We ran HSE06-D3(BJ)//r2SCAN+rVV10 on the reaction N-H* + AlCl3 → N-AlCl2* + HCl (first ligand exchange) on α-cristobalite SiO2(101) slab bearing 4.9 NH2 groups per square nanometer of surface (periodic surface cell, 1.63 nm²) (remark: r2SCAN+rVV10 missed its lab check on barriers; a higher saddle may lie on the way; the surface is metastable, as it has a lower form) and found that its activation barrier (from the adsorbed state) is 1.14 eV, its transition-state energy (relative to the separated reactants) is -1.30 eV, its reverse barrier (from the adsorbed products) is 0.19 eV and its overall barrier (largest rise from any state to a later one, desorption included) is 1.46 eV.